* CdErCsTe$_{3}$ (space group Cmcm), +1.5% uniaxial strain along [001], other dimensions held: HSE06 net moment 0.50 μB per atom
* Ni6ZnIn (space group P-6m2), spins ferromagnetic: r2SCAN net moment 0.30 μB per atom
* MnCoSn (space group I4mm): LDA (VWN) net moment 1.46 μB per atom [observed: MnCoSn (Ni2In type, P63/mmc): saturation moment per atom 0.7 μB]
* ReTa$_{4}$S$_{10}$ (space group Cm), on the lattice of Ta4ReSe10: r2SCAN+rVV10 (remark: doubtful) net moment 0.13 μB per atom
* FeIr3 (space group Pm-3m): vdW-DF net moment 0.85 μB per atom
* WMnPb$_{2}$O$_{6}$ (space group C2/m): HSE06 net moment 0.50 μB per atom
* Cr$_{2}$CuS$_{4}$ (space group I4$_{1}$/amd): PBEsol net moment 0.72 μB per atom [observed: Cr2CuS4 (spinel, Fd-3m): saturation moment per atom 0.654 μB (4 K)]
* Ni$_{14}$PtFe (space group Amm2), -2.25% biaxial strain in the (100) plane, other dimensions held: HSE06 net moment 0.92 μB per atom